Within WC, a neutral phosphorus antisite on the carbon site in Ta4InC2P (space group #187) (32-atom supercell, elemental reference states) (remark: doubtful: it includes the strain energy of another functional's geometry) is found to have a defect formation energy of 1.50 eV.
Within r2SCAN, the Au2GaSn2 (0 1 0) surface (space group #36) (film thickness 6.5 Å) (remark: doubtful: the k-mesh, or the interpolation on it, may be too coarse) is found to have a WF of 4.19 eV.